polar orthorhombic (Pca21) ZrO2 with La on 6.25% of the cation sites and compensating vacancies on 1.56% of the O sites, (111) film at +2% biaxial strain, one quasi-random Zr30La2O63 cell, single domain, axis 1 the long one and 3 along the polarization as counted from fluorite / r²SCAN+rVV10 (remark: not checked against measurements) / piezoelectric modulus d33,f of a laterally clamped film along the surface normal: -1.47 pm/V
wz-AlN with a cation-site B concentration of 8.33%, (0001) thin film under -3% biaxial strain, one quasirandom Al₄₄B₄N₄₈ supercell, monodomain state / DFT (LDA) (remark: the same calculation in r2SCAN+rVV10 missed its lab check) / piezoelectric modulus d33,f of a laterally clamped film along the surface normal: 2.03 pm/V
polar orthorhombic (Pca21) HfO₂ with Gd on 6.25% of the cation sites and compensating vacancies on 1.56% of the O sites, (111) film with εxx = εyy = +3% in the film plane, one quasirandom Hf₃₀Gd₂O₆₃ supercell, monodomain, index 1 for the long axis, index 3 for the polarization direction relative to fluorite / r²SCAN+rVV10 (remark: not checked against measurements; functionals disagree widely) / piezoelectric modulus d33,f of a laterally clamped film along the surface normal: 0.42 pm/V
HfO₂ (Pca2₁) doped with Si at 6.25% of the cation sublattice, (001) film with εxx = εyy = +1% in the film plane, one quasirandom Hf₃₀Si₂O₆₄ supercell, monodomain, index 1 for the long axis, index 3 for the polarization direction relative to fluorite / DFT-PBEsol (remark: not checked against measurements; the polar phase is strongly distorted) / piezoelectric modulus d33,f of a laterally clamped film along the surface normal: -5.16 pm/V
AlN (wurtzite), Zn content 8.33% and Si content 8.33% of cation sites, (0001) thin film under -1% biaxial strain, one quasirandom Al₄₀Zn₄Si₄N₄₈ supercell, monodomain state / DFT-r2SCAN (remark: the same calculation in r2SCAN+rVV10 missed its lab check) / piezoelectric modulus d33,f of a laterally clamped film along the surface normal: 2.89 pm/V
wz-AlN with a cation-site Lu concentration of 16.7%, (0001) thin film under -1% biaxial strain, one quasirandom Al₄₀Lu₈N₄₈ supercell, monodomain state / DFT-r2SCAN (remark: the same calculation in r2SCAN+rVV10 missed its lab check) / piezoelectric modulus d33,f of a laterally clamped film along the surface normal: 4.95 pm/V
wz-Al₀.₇₅Sc₀.₂₅N with a cation-site Ga concentration of 8.33%, (0001) thin film under -2% biaxial strain, one quasirandom Al₃₂Sc₁₂Ga₄N₄₈ supercell, monodomain state / r²SCAN+rVV10 (remark: this method missed its lab check) / piezoelectric modulus d33,f of a laterally clamped film along the surface normal: 5.04 pm/V
polar orthorhombic (Pca21) HfO2 with Al on 6.25% of the cation sites and compensating vacancies on 1.56% of the O sites, (111) film at -1% biaxial strain, one quasi-random Hf30Al2O63 cell, single domain, axis 1 the long one and 3 along the polarization as counted from fluorite / DFT-r2SCAN (remark: not checked against measurements) / piezoelectric modulus d33,f of a laterally clamped film along the surface normal: -5.36 pm/V
Pca21-phase ZrO₂ with aluminum on 6.25% of its cation sites, 1.56% of its O sites vacant to compensate and a further 1.56% vacant without compensation, σ = 0, Zr₃₀Al₂O₆₂ SQS (one configuration), monodomain, direction 1 = longest axis, direction 3 = +P defined from the fluorite structure / DFT-PBEsol (remark: not checked against measurements) / d33,f of a substrate-clamped film along the c axis: -4.47 pm/V
wz-GaN with a cation-site B concentration of 16.7%, (0001) thin film under +2% biaxial strain, one quasirandom Ga₄₀B₈N₄₈ supercell, monodomain state / DFT (LDA) (remark: the same calculation in r2SCAN+rVV10 missed its lab check) / piezoelectric modulus d33,f of a laterally clamped film along the surface normal: 2.55 pm/V
polar orthorhombic (Pca21) HfO₂ with Mg on 3.12% of the cation sites and compensating vacancies on 1.56% of the O sites, (111) film with εxx = εyy = -2% in the film plane, one quasirandom Hf₃₁MgO₆₃ supercell, monodomain, index 1 for the long axis, index 3 for the polarization direction relative to fluorite / DFT-r2SCAN (remark: not checked against measurements) / piezoelectric modulus d33,f of a laterally clamped film along the surface normal: -2.85 pm/V
polar orthorhombic (Pca21) Hf0.5Zr0.5O2 with Mg on 3.12% of the cation sites and compensating vacancies on 1.56% of the O sites, (111) film at 0% biaxial strain, one quasi-random Zr16Hf15MgO63 cell, single domain, axis 1 the long one and 3 along the polarization as counted from fluorite / DFT (LDA) (remark: not checked against measurements) / piezoelectric modulus d33,f of a laterally clamped film along the surface normal: -1.31 pm/V